{"formula": "acid hydrolysis of the Si-C bond of SiF3-CH2OH by H3O⁺ in water (cluster model of an as-deposited or plasma-treated low-k film)", "case": "microsolvated by 3 extra waters, 1 mol/L etchant, associative route", "xc": "ωB97M-V/SMD//B3LYP-D4", "remark": "this method missed its lab check; the change with temperature is unreliable; probably too high, as the hydronium must stay beside the bond", "activation free energy at 80 °C (largest rise from the reactants or any earlier minimum) [kJ/mol]": 181.2, "decadic logarithm of the Eyring–Polanyi rate per bond in s⁻¹ at 80 °C with etchant at 1 mol dm⁻³": -13.9, "activation free energy at 160 °C (largest rise from the reactants or any earlier minimum) [kJ/mol]": 198.9, "decadic logarithm of the Eyring–Polanyi rate per bond in s⁻¹ at 160 °C with etchant at 1 mol dm⁻³": -11.0}
{"formula": "Zn–Te bond cleavage in Zn(OH)(H2O)2-TeH (a cluster model of ZnTe) by H3PO4 in aqueous solution", "case": "pathway with the entering group first bound to the metal, at 1 M etchant with 3 more explicit waters", "xc": "ωB97M-V/SMD//B3LYP-D4", "remark": "this method missed its lab check; the change with temperature is unreliable; the metal has fewer neighbors than in many solids, so may react far more easily than its film; the metal may hold too few waters; ωB97M-V's barriers on metals are below measured ones", "activation free energy at 80 °C (largest rise from the reactants or any earlier minimum) [kJ/mol]": 45.4, "decadic logarithm of the Eyring–Polanyi rate per bond in s⁻¹ at 80 °C with etchant at 1 mol dm⁻³": 6.2, "activation free energy at 160 °C (largest rise from the reactants or any earlier minimum) [kJ/mol]": 46.2, "decadic logarithm of the Eyring–Polanyi rate per bond in s⁻¹ at 160 °C with etchant at 1 mol dm⁻³": 7.4}
{"formula": "breaking of the Mo-O bond in a cluster model of MoO3, MoO2(OH)-OMoO2OH, on reaction with HF2⁻ in the aqueous phase", "case": "no additional explicit H2O molecules, 1 mol/L etchant, path in which the incoming group first binds to the metal", "xc": "ωB97M-V/SMD//B3LYP-D4", "remark": "this method missed its lab check; the change with temperature is unreliable; another path, with a much lower barrier, may be taken instead; the metal has fewer neighbors than in many solids, so may react far more easily than its film; the metal may hold too few waters; with so few waters the barrier may be far off; ωB97M-V's barriers on metals are below measured ones; forms with a further bridge, which can be much lower, were left out", "activation free energy at 80 °C (largest rise from the reactants or any earlier minimum) [kJ/mol]": 11.7, "decadic logarithm of the Eyring–Polanyi rate per bond in s⁻¹ at 80 °C with etchant at 1 mol dm⁻³": 11.1}
{"formula": "Si(OH)F-Si bond along an edge of a ten-atom silicon cage with H caps, as on Si(100), under aqueous peracetic acid/HF oxidation", "case": "3 additional explicit water molecules, 1 M preassociated etchant, stepwise oxidation", "xc": "ωB97M-V/SMD//B3LYP-D4", "remark": "this method missed its lab check; the change with temperature is unreliable", "activation free energy at 80 °C (largest rise from the reactants or any earlier minimum) [kJ/mol]": 71.8, "log₁₀(k_TST/s⁻¹) per bond (80 °C, [preassociated etchant] = 1 M)": 2.3}
{"formula": "aqueous-phase hydrolysis of the Hf-O linkage by water in the Hf(OH)3-OHf(OH)3 cluster representing HfO2", "case": "1 M etchant, no further explicit water, hydrolysis", "xc": "ωB97M-V/SMD//B3LYP-D4", "remark": "this method missed its lab check; the change with temperature is unreliable; the metal has fewer neighbors than in many solids, so may react far more easily than its film; the metal may hold too few waters; ωB97M-V's barriers on metals are below measured ones; forms with a further bridge, which can be much lower, were left out", "activation free energy at 80 °C (largest rise from the reactants or any earlier minimum) [kJ/mol]": 53.1, "log10 of the reaction rate per bond in 1/s from the Eyring equation for pure water at 80 °C": 5.0, "activation free energy at 160 °C (largest rise from the reactants or any earlier minimum) [kJ/mol]": 53.7, "log10 of the reaction rate per bond in 1/s from the Eyring equation for pure water at 160 °C": 6.5}
{"formula": "aqueous cleavage of the Si-O bond of Si(OH)2-O in the ring Si(OH)2O(SiH2O)2 (a cluster model of strained SiO2) by HO2⁻ (keeping its O-O bond)", "case": "microsolvated by 3 extra waters, 1 mol/L etchant, associative route", "xc": "ωB97M-V/SMD//B3LYP-D4", "remark": "this method missed its lab check; the change with temperature is unreliable", "activation free energy at 80 °C (largest rise from the reactants or any earlier minimum) [kJ/mol]": 52.3, "decadic logarithm of the Eyring–Polanyi rate per bond in s⁻¹ at 80 °C with etchant at 1 mol dm⁻³": 5.1}
{"formula": "aqueous Si-N bond scission in SiF3-NHSi(NH2)3 (a cluster representing silicon nitride) by HF in the presence of H3O⁺", "case": "3 additional explicit water molecules, 1 M preassociated etchant, associative pathway", "xc": "ωB97M-V/SMD//B3LYP-D4", "remark": "this method missed its lab check; the change with temperature is unreliable; ωB97M-V's Si-N barriers are far below those from measured etch rates", "activation free energy at 80 °C (largest rise from the reactants or any earlier minimum) [kJ/mol]": 43.6, "log₁₀(k_TST/s⁻¹) per bond (80 °C, [preassociated etchant] = 1 M)": 6.4}
{"formula": "aqueous acid etch step on an oxidized Hf nitride surface (cluster Hf(OH)3-NH2, Hf-N bond hydrolyzed with H3O⁺)", "case": "1 M etchant, +3 explicit H2O, hydrolytic cleavage", "xc": "ωB97M-V/SMD//B3LYP-D4", "remark": "this method missed its lab check; the change with temperature is unreliable; the metal has fewer neighbors than in many solids, so may react far more easily than its film; the metal may hold too few waters; ωB97M-V's barriers on metals are below measured ones", "activation free energy at 80 °C (largest rise from the reactants or any earlier minimum) [kJ/mol]": 43.3, "decadic logarithm of the Eyring–Polanyi rate per bond in s⁻¹ at 80 °C with etchant at 1 mol dm⁻³": 6.5, "activation free energy at 160 °C (largest rise from the reactants or any earlier minimum) [kJ/mol]": 44.0, "decadic logarithm of the Eyring–Polanyi rate per bond in s⁻¹ at 160 °C with etchant at 1 mol dm⁻³": 7.7}
{"formula": "splitting of Si(CH3)2(NH2)-NHSiH3 (model cluster for SiCN) at its Si–N bond by the OH⁻ anion together with the N(CH3)4⁺ cation in aqueous medium", "case": "3 additional explicit water molecules, 1 M preassociated etchant, associative pathway", "xc": "ωB97M-V/SMD//B3LYP-D4", "remark": "this method missed its lab check; the change with temperature is unreliable; ωB97M-V's Si-N barriers are far below those from measured etch rates", "activation free energy at 80 °C (largest rise from the reactants or any earlier minimum) [kJ/mol]": 91.5, "log₁₀(k_TST/s⁻¹) per bond (80 °C, [preassociated etchant] = 1 M)": -0.7}
{"formula": "silicon nitride wet-etch step in which two HF molecules cleave the Si-N bond of the model cluster Si(NH2)2(OH)-NH2 in water", "case": "3 additional explicit water molecules, 1 M preassociated etchant, associative pathway", "xc": "ωB97M-V/SMD//B3LYP-D4", "remark": "this method missed its lab check; the change with temperature is unreliable; ωB97M-V's Si-N barriers are far below those from measured etch rates", "activation free energy at 80 °C (largest rise from the reactants or any earlier minimum) [kJ/mol]": 47.7, "log₁₀(k_TST/s⁻¹) per bond (80 °C, [preassociated etchant] = 1 M)": 5.8}
{"formula": "Si(SiH3)3-Cl + OH⁻ (Si-Cl cleavage in water, cluster model of halogen-etched Si)", "case": "1 M etchant, +3 explicit H2O, direct reaction, no adduct formed", "xc": "ωB97M-V/SMD//B3LYP-D4", "remark": "this method missed its lab check; the change with temperature is unreliable", "activation free energy at 80 °C (largest rise from the reactants or any earlier minimum) [kJ/mol]": 44.7, "decadic logarithm of the Eyring–Polanyi rate per bond in s⁻¹ at 80 °C with etchant at 1 mol dm⁻³": 6.3}
{"formula": "the aqueous cleavage of the Si-H bond of SiH-H on an edge of a ten-atom cage cut from silicon and capped with H, as on a (100) face (a cluster model of silicon) by F⁻ with NH4⁺", "case": "3 further explicit waters, etchant at 1 mol/L, its parts already together, direct path with no adduct", "xc": "ωB97M-V/SMD//B3LYP-D4", "remark": "this method missed its lab check; the change with temperature is unreliable; a lower path may exist", "activation free energy at 80 °C (largest rise from the reactants or any earlier minimum) [kJ/mol]": 104.8, "log₁₀(k_TST/s⁻¹) per bond (80 °C, [preassociated etchant] = 1 M)": -2.6}